First-principles data

| formula | space group | case | method | remark | result |
|---|---|---|---|---|---|
| amorphous SiO2 with 4.1 OH groups/nm² | - | C atom (in C7H11NZr; bonded to 3 H and N; one of 2 alike) of the adsorbed product of the step O-H* + O-Zr(C5H5)(NMe2)2* → (O)2Zr(C5H5)(NMe2)* + HNMe2 (earlier: ZrCp(NMe2)3 binds at O-H and loses NMe2 as HNMe2), adsorbed at a surface density of 0.69 × 10¹⁴ per cm² | r²SCAN on r²SCAN+rVV10 geometries | one small patch, and a learned potential made the glass; the surface is metastable, as it has a lower form; the product may have lower forms | C Bader charge (ground state) 0.35 e; Bader charge on core-ionised C, counting the hole's positive charge -0.79 e; change in adsorbate Bader electron population from the ground state to the core-hole state (overestimates electron transfer) 0.13; range of initial-state C 1s core-level shifts among like atoms (max − min) 0.27 eV |
| dissociation of SiCl2(OH)⁻ into SiCl(OH)⁻ and Cl in the gas phase | - | - | ωB97M-V//ωB97X-D3(BJ) | not checked against measurements | dissociation energy at 0 K 4.93 eV |
| a-In-Zn-O (cation ratio In:Zn = 1:2) | - | O atom (neighbours Zn at 1.91 Å (which has 3 O), Zn at 1.95 Å (4 O), Zn at 2.00 Å (4 O), Zn at 2.07 Å (5 O); 2.73 Å from the defect) at an O vacancy (charge 0; the missing O was bonded to 1 In and 3 Zn; nearest metals In at 1.9 Å, Zn at 2.0 Å, Zn at 2.5 Å, Zn at 2.6 Å and Zn at 3.3 Å) | r²SCAN ΔSCF | not checked against measurements; a learned potential made the glass; the structure isn't a minimum in HSE06; includes a lasting rearrangement of the glass | O 1s core-level shift (CLS) from the mean O binding energy in the pristine film 0.61 eV |
| 2H-molybdenum disulfide | - | silver-for-molybdenum substitution (Ag_{Mo}) | hybrid DFT (HSE06) | a further charge may be stable | q_max (stable charge states) 0.00 e |
| Si(100)-2×1 with the dangling bond of every dimer atom saturated by one F | - | etch step F2(g) → F (on a further Si and a further Si) + F (on a further Si), with the surface's Si-Si parted (the first reaction of F2 near the Sn-Si back bond of (*Si)SnF3; once the site has reacted with 2 F2; Sn in place of the reacting Si atom), 1.18 nm² surface cell | RPBE//r²SCAN+rVV10 | not checked against measurements | pre-reaction adsorption energy (negative = favorable) 0.14 eV; E_rxn (product minus isolated reactants) -4.67 eV |
| cubic indium phosphide | F-43m | constant hydrostatic P = 4 GPa, tension ∥ [100], other σij relaxed, σ and ε referenced to the state under P alone | DFT (PBEsol) | not checked against measurements; in r2SCAN an instability sets in before the peak | ideal tensile strength σ_ideal at the first Cauchy stress maximum 19.6 GPa; engineering tensile strain at peak stress 30 % |
| gas-phase reaction Se(NCO)2 → Se(NCO) + NCO | - | - | PBE0-D3(BJ) | - | Se-N bond length to the leaving ligand in the reactant 1.838 Å; total Mayer-Wiberg bond order to the leaving ligand 0.86; k_rel (relaxed force constant) of the bond undergoing dissociation 197 N/m; Q_Bader(L), L = leaving ligand, reactant geometry -0.46 e; electronic dissociation energy to frozen fragments 262 kJ mol⁻¹ |
| amorphous In-Ga oxide (In:Ga = 1:5) | - | Ga atom (bonded to 4 O at 1.81 to 1.90 Å), defect-free, quenched sample 1 | LAK on r²SCAN geometries | such values missed their lab check; a learned potential made the glass | ⁷¹Ga C_Q 21.6 MHz |
| clean W(110) surface | - | reaction triazole → C2H2N3* + H* (by N-H scission; triazole = 1,2,4-triazole), 1.13 nm² supercell | RPBE//r²SCAN+rVV10 | not checked against measurements | reaction energy to the adsorbed products relative to the separated reactants (annealed surface) -1.15 eV |
| glassy InGaZnO4 | - | Ga atom (bonded to 4 O at 1.83 to 1.86 Å) (the lower in coupling of 2 such), defect-free quenched configuration #1 | HSE06 on r²SCAN geometries | such values missed their lab check; a learned potential made the glass | ⁷¹Ga C_Q -10.7 MHz |
| gas-phase abstraction Ir(MeCp)(chd) + CH3 → Ir(cyclo[C(CH2)CHCHCHCH])(chd) + CH4 | - | chd: 1,3-cyclohexadiene | PBE0-D3(BJ)//ωB97X-D3(BJ) | the same calculation in ωB97M-V missed its lab check on transition metals' reaction enthalpies | ΔH_rxn at 298 K -54.7 kJ mol⁻¹ |
| amorphous phase of In-Ga-Zn-O with 2:1:3 cation stoichiometry | - | H atom (neighbours Zn at 1.62 Å (which has 3 O), In at 2.05 Å (4 O); nearest O at 2.63 and 2.83 Å) at an O vacancy holding one H (charge -1; as H on metal; the missing O was bonded to 2 In, 1 Ga and 1 Zn; nearest metals In at 2.1 Å, Zn at 2.1 Å, Ga at 2.1 Å, In at 2.2 Å and Zn at 3.3 Å) | DFT (r2SCAN) | such values missed their lab check, which had only other elements; a learned potential made the glass; metals trap two of the electrons, and in HSE06 such forms are almost never as stable as charge +1; includes a lasting rearrangement of the glass | nuclear quadrupole coupling constant C_Q of ²H 0.065 MHz; η (EFG) 0.23 |
| amorphous In-Ga-Zn oxide (In:Ga:Zn = 5:1:6) | - | O atom (bonded to 1 In and 2 Zn at 1.92 to 2.04 Å), defect-free, quenched sample 1 | LAK on r²SCAN geometries | such values missed their lab check; a learned potential made the glass; the sign means little, as η is near 1 | ¹⁷O quadrupolar coupling constant C_Q -2.17 MHz |
| transition state of the gas-phase abstraction Rh(C2H4)2(acac) + CH3 → Rh(CH3C(O)CHC(CH2)O)(C2H4)2 + CH4 | - | doublet path; acac: acetylacetonate | ωB97X-D3(BJ) | - | r(C–H) for the bond being broken 1.29 Å; C–H Mayer BO (bond being broken) 0.56; forming C–H bond length 1.40 Å; Mayer bond order of the forming C-H bond 0.49 |
| isolated system of one neutral argon atom and one neutral titanium atom | - | ΔE = E_pair − ΣE_atom, lowest electronic state identified | scalar-relativistic PBE0 | not checked against measurements | interatomic potential energy U(r) at r = 1.8 Å 4.144 eV; interatomic potential energy U(r) at r = 2 Å 1.969 eV; interatomic potential energy U(r) at r = 2.2 Å 0.923 eV; interatomic potential energy U(r) at r = 2.4 Å 0.467 eV; interatomic potential energy U(r) at r = 2.6 Å 0.274 eV; interatomic potential energy U(r) at r = 2.8 Å 0.189 eV |
| GeCl4···N2H4 precursor complex on the gas-phase protolysis pathway to GeCl3NHNH2 + HCl | - | in the singlet electronic state | PBE0-D3(BJ)//ωB97X-D3(BJ) | not checked against measurements | ΔH_298 with respect to the isolated reactants -40.6 kJ mol⁻¹ |